Computed values

Q: What does r2SCAN molecular dynamics give for the recoil ejection of Cl from the surface of OH-bearing amorphous Al$_{2}$O$_{3}$ in reconstructed form, with HCl added at 3.6 per nm² (kick along the outward normal to the Cl atom, which has no covalent bonds to the surface and is outermost, 1.11 nm² cell at 0 K) (remark: not checked against measurements; it's an ion on the surface but leaves neutral, so this includes moving an electron; a learned potential made the glass; from the kinematics of one elastic head-on hit from behind, so not a sputtering threshold)?
A: The He ion energy required to give the threshold recoil in a head-on elastic collision is 18.2 eV, the Ne ion energy required to give the threshold recoil in a head-on elastic collision is 7.18 eV, the Ar ion energy required to give the threshold recoil in a head-on elastic collision is 6.66 eV, the Kr ion energy required to give the threshold recoil in a head-on elastic collision is 7.95 eV, the Xe ion energy required to give the threshold recoil in a head-on elastic collision is 9.92 eV and the knock-on threshold (incident electron energy) is 97.9 keV.

Q: What does HSE06 give for substitutional Li on the Al site in Al$_{2}$AsSb (P-4m2) (ordered compound, μ$_{i}$ set to the pure elements) (remark: not checked against measurements)?
A: The formation energy ΔE$_{f}$ with the Fermi level at the center of the bandgap is 1.14 eV, the equilibrium charge state for a mid-gap Fermi level is -1 e, the energy of formation for net charge 0 with the electron chemical potential at the VBM is 1.41 eV, the energy of formation for net charge -1 with the electron chemical potential at the VBM is 1.81 eV and the energy of formation for net charge -2 with the electron chemical potential at the VBM is 2.52 eV.

Task: estimate the r2SCAN+rVV10 result for a shorted capacitor of polar (Pca21) ZrO2 (111) between V(111) electrodes (6 cation planes thick, bcc V strained to fit the film, abrupt single-domain model, polarization counted from cubic fluorite, planes counted from the interface that the polarization points away from) (remark: not checked against measurements; an electrode reconstructed).
Answer: plane-resolved DOS at E = E$_{F}$ in cation plane no. 1 0.12 per eV per cation, plane-resolved DOS at E = E$_{F}$ in cation plane no. 2 0.0067 per eV per cation, plane-resolved DOS at E = E$_{F}$ in cation plane no. 3 0.00047 per eV per cation, plane-resolved DOS at E = E$_{F}$ in cation plane no. 4 0.00046 per eV per cation, plane-resolved DOS at E = E$_{F}$ in cation plane no. 5 0.0081 per eV per cation and plane-resolved DOS at E = E$_{F}$ in cation plane no. 6 0.13 per eV per cation

Task: estimate the ωB97M-V/SMD//B3LYP-D4 result for the oxidation of the Si–Ge bond in SiH(GeH$_{3}$)$_{2}$-GeH$_{3}$ (a cluster model of SiGe) by aqueous H$_{2}$O$_{2}$ in the presence of HCl (extra explicit H2O: 3, etchant: 1 M and preassociated, oxidation: single-step) (remark: this method missed its lab check).
Answer: relative electronic energy of the pre-reactive complex (separated reactants set to zero) -26.1 kJ/mol, electronic energy of the transition state relative to the separated reactants (Si-O forms, Ge-O forms, Si-Ge breaks, O-O breaks and 2 H transfers) 89.4 kJ/mol and E$_{elec}$(PC) rel. to isolated reactants -450.5 kJ/mol

Q: What does HISS give for Ga_Hf defect near the interface between amorphous HfO$_{2}$ and the amorphous InGaZn$_{4}$O$_{7}$ beneath it (within a-HfO$_{2}$, 6.0 Å beyond interface 2, first shell of 6 O) (remark: one site in one model; the glass itself may hold the carrier; involves a charge at which the stack's own anions bond to each other; not converged with the cell's size; the same calculation in HSE06 missed its lab check)?
A: The (+3/+2) charge transition level above the VBM of amorphous InGaZn$_{4}$O$_{7}$ is 0.33 eV.

Task: estimate the rev-vdW-DF2 result for the band of the bend of OH bonded to Si (mixed with the Si-O stretch of OH bonded to Si; the lower in wavenumber of 2 such; one mode per cell) at the reacting site before the step O-SiHCl2* + H2O → O-SiHCl(OH)* + HCl (earlier: SiHCl3 binds at O-H and loses Cl as HCl) on OH-terminated amorphous SiO$_{2}$ (4.1 OH nm⁻²) (1.5 nm² supercell) (remark: not checked against measurements; one small patch, and a learned potential made the glass).
Answer: IR intensity per cell from the dynamic dipole normal to the surface 110 km/mol

Q: What does ωB97M-V//ωB97X-D3(BJ) give for gaseous Ti(OMe)3(SMe2) (name: (dimethyl sulfide)trimethoxotitanium) (remark: not checked against measurements)?
A: The adiabatic IE is 5.11 eV.

Q: What does RPBE give for P in an interstitial position in cobalt (P6$_{3}$/mmc) (FM, lowest-energy site, P coordinated by 8 Co)?
A: The P Bader charge is -0.29 e, the phosphorus atomic volume V from Bader partitioning is 11.3 Å^3, the local magnetic moment on P is 0.04 Bohr magnetons and the change in total magnetic moment relative to the perfect crystal is -2.8 Bohr magnetons.

Q: What does PBEsol on r2SCAN+rVV10 geometries give for substitutional N_O defect at the (010) 180° domain wall of Pca2_1 HfO$_{2}$ (with the tetragonal pattern kept and the polar layers in register, at -2% biaxial strain across the polar axis, charge -1, defect at (0.25, 0.75, 0.25) of the non-polar parent's cell, 3-fold O site, one defect per 52 Å² of wall) (remark: not checked against measurements; uncorrected for its images' field, which can attract the wall)?
A: The magnitude of the energy change of the defect from one domain to the other is 0.001 eV.

Q: What does r2SCAN+rVV10 give for the reaction La(CF3COO)* + F* + CF3COOH(g) → La(CF3COO)2* + HF(g) at a top La atom (originally bonded to 9 F) on LaF$_{3}$(0001) surface (surface unit cell of 1.33 nm²) (remark: not checked against measurements)?
A: The energy change on ligand uptake is -0.39 eV.

Q: What does RPBE//r2SCAN+rVV10 give for the ligand transfer F* + TiCl4 → Cl* + TiFCl3, which hands Cl to the added Al atom (originally bonded to 5 F; already with 2 Cl in place of as many F) on α-AlF$_{3}$ (01-12) surface with one additional AlF$_{3}$ unit on it (surface unit cell of 1.92 nm²) (remark: r2SCAN+rVV10 missed its lab check on barriers; a higher saddle may lie on the way; a lower path may exist; other bonds change too; the barrier may be largely the molecule's release from another site)?
A: The forward activation barrier starting from the adsorbed reactant is 0.54 eV, the E$_{TS}$ − E$_{separated}$ reactants is 0.57 eV and the reverse reaction barrier with the products still adsorbed is 0.42 eV.

Task: estimate the HSE06 result for substitutional C on the O site next to substitutional Lu on the Hf site in monoclinic hafnium dioxide (ground-state structure at each charge state q) (remark: the supercell may bias an open shell's anisotropy; not checked against measurements).
Answer: formation energy sensitivity to equibiaxial tensile strain in the (001) plane for the defect with charge 0, ∂E$_{form}$/∂ε -217 meV/% and strain coefficient of the formation energy for uniaxial stress along [100], tension positive, charge state q = 0 -98 meV/%

Q: What does HSE06-D3(BJ)//r2SCAN+rVV10 with a ωB97M-V cluster correction give for the etch step (*Si)SiF3 + *Ge-F → *Si-*Ge + SiF4(g), where the two that stay were already bonded before the step (SiF4 leaving, with a neighbour's F; once the site has reacted with 2 F2) on (2×1) Si$_{0.5}$Ge$_{0.5}$(100) with one fluorine atom chemisorbed on each atom of the surface dimers (initial-state bond distances at the Si site: 1.56, 1.58 and 1.60 Å to F, 2.33 Å to another Si, with the 2.33 Å bond breaking, surface cell of 1.22 nm²) (remark: r2SCAN+rVV10 missed its lab check on barriers; may include the relief of strain in an etched pit; one random arrangement of the alloy)?
A: The E(TS) − E(adsorbed products) is 0.95 eV.

Q: What does DLPNO-CCSD(T)/CBS//B3LYP-D4 plus ωB97M-V/SMD solvation give for the reaction of H2O with AlCl2(NH2)(H2O) in water to give NH3 and AlCl2(OH)(H2O) (undissociated species, c = 1 mol/L, pure H2O as implicit solvent only) (remark: checked against only a few measurements)?
A: The Gibbs free energy of reaction at 25 °C is 33.0 kJ/mol.

Task: estimate the r2SCAN+rVV10 result for the band of the antisymmetric N-C stretch of CH3 bonded to N (2 modes per cell) at the reacting site after the step N-H* + Hf(NMe2)4 → N-Hf(NMe2)3* + HNMe2 on β-phase Si$_{3}$N$_{4}$ (0001) surface with areal densities of 6.0 NH$_{2}$/nm² and 6.0 NH/nm² (1.5 nm² supercell) (remark: not checked against measurements; the product may have lower forms).
Answer: IR intensity per cell from the dynamic dipole normal to the surface 12 km/mol

Q: What does r2SCAN+rVV10 on rescaled r2SCAN geometries give for P trapped at a vacancy of Ta in TaC (Fm-3m) (P next to 3 C) (remark: not checked against measurements; the small cell strains the interstitial, raising its energy)?
A: The interstitial P–vacancy binding energy without zero-point correction (positive = attractive) is 6.09 eV and the zero-point-corrected vacancy binding energy E$_{bind}$ of interstitial P (ZPE from r2SCAN, positive when binding is favorable) is 6.11 eV.

Q: What does RPBE//rev-vdW-DF2 give for the dissociation of adsorbed BH$_{3}$ to adsorbed BH$_{2}$ and H on Ir(111) with 1.9 preadsorbed acetylacetonate ligands per nm² (1.61 nm² cell, acac: acetylacetonate) (remark: not checked against measurements)?
A: The reaction energy for separately adsorbed reactants and products is -0.05 eV.

Q: What does HSE06 on r2SCAN geometries give for a Ga atom (bonded to 4 O; 3.51 Å from the defect) at an O vacancy holding one H (charge -1; as H on metal; the missing O was bonded to 3 Ga; nearest metals Ga at 1.5 Å, Ga at 2.0 Å, Zn at 2.7 Å, Ga at 2.8 Å and Zn at 3.4 Å) in amorphous Ga-Zn oxide (Ga:Zn = 2:1) (remark: such values missed their lab check; a learned potential made the glass; metals trap two of the electrons)?
A: The ⁷¹Ga quadrupole coupling constant (C_Q) is 21.3 MHz.

Task: estimate the HSE06 on r2SCAN geometries result for an O atom (bonded to 2 In and 2 Zn; 2.80 Å from the defect) at an O vacancy holding two H (charge +2; as one H on metal and a hydroxyl; the missing O was bonded to 2 In and 1 Zn; nearest metals Zn at 1.9 Å, In at 2.0 Å, In at 2.0 Å, In at 3.2 Å and Zn at 3.9 Å) in amorphous In-Zn oxide (In:Zn = 1:2) (remark: such values missed their lab check; a learned potential made the glass).
Answer: C_Q (e²qQ/h) of ¹⁷O 2.99 MHz

Q: What does HSE06 give for an O vacancy with added NH near the interface of monoclinic HfO$_{2}$(001) on amorphous SiO$_{2}$ (6.2 angstroms inside the SiO$_{2}$ (amorphous) from interface 1) (remark: one site in one model; not checked against measurements)?
A: The E$_{b}$ (positive if bound) relative to an isolated NH radical at fixed charge +1 is 5.30 eV, the E$_{b}$ (positive if bound) relative to an isolated NH radical at fixed charge 0 is 5.72 eV and the binding energy (positive if bound) relative to a free NH radical (Fermi level at the CBM of monoclinic HfO2) is 5.72 eV.

Task: estimate the LAK on r2SCAN geometries result for an O atom (bonded to 3 Ga at 1.84 to 1.99 Å) in a-Ga-Zn-O (cation ratio Ga:Zn = 5:1) (undefected host, quenched structure no. 4) (remark: such values missed their lab check; a learned potential made the glass).
Answer: C_Q (e²qQ/h) of ¹⁷O 5.06 MHz

Task: estimate the PBEsol on HSE06 geometries result for S on a lattice site next to Sn on a lattice site in silicon (charge +1, spin 1/2, about C3v symmetry, nucleus: Si with 3 Si at 2.34 to 2.35 Å and 1 S at 2.41 Å, with the most spin, mean of 3 alike) (remark: probably depends on the cell's size; the isotropic part lacks core polarization).
Answer: ²⁹Si isotropic hf coupling (A$_{xx}$ + A$_{yy}$ + A$_{zz}$)/3 -19.4 MHz and ²⁹Si anisotropic hyperfine parameter b (with A∥ = a + 2b) -10.4 MHz

Q: What does HSE06 give for Ni in an interstitial position in MgSe$_{2}$Zn (P-4m2) (chemically ordered alloy)?
A: The nearest-neighbor Ni-Se distance (charge state +2) is 2.38 angstrom, the nearest-neighbor Ni-Se distance (charge state +1) is 2.45 angstrom and the nearest-neighbor Ni-Se distance (charge state 0) is 2.29 angstrom.

Q: What does rev-vdW-DF2 give for the reaction MoCp(CO)2(NO)* + O* → MoCp(CO)(NO)* + CO2* on Mo(110) precovered with 4.6 O per nm² (1.75 nm² surface supercell) (remark: this method missed its lab check on clean surfaces' barriers; the barrier may be too high, as the path starts above the reactants' lowest state; the clean surface's cell may differ in width; the clean surface's value is doubtful)?
A: The ΔΔE_TS (covered − clean, each vs. gas phase) is 1.21 eV.